* interstitial F near the interface of amorphous Al2O3 on amorphous InGaZn4O7, 7.0 Å into the amorphous InGaZn4O7 from interface 1, bonded to 1 In + 1 Zn at charge +1, bonded to 1 In + 1 Zn at charge -1: TASK (remark: one site in one model; shallow levels aren't counted; a charge that is stable in HSE06 wasn't tried in r2SCAN) equilibrium trap charge state with E_F at E_v of a-InGaZn₄O₇ 1 e, stable defect charge for the Fermi level at the bottom of the conduction band of amorphous InGaZn₄O₇ -1 e
* N on O's site near the interface of amorphous HfO2 on amorphous InGaZn4O7, 0.5 Å into the amorphous InGaZn4O7 from interface 1: HISS (remark: one site in one model; shallow levels aren't counted; the defect moves or rebonds away from this site; a more oxidized form may be more stable; its depth differs with its charge) equilibrium trap charge state with E_F at E_v of a-InGaZn₄O₇ 5 e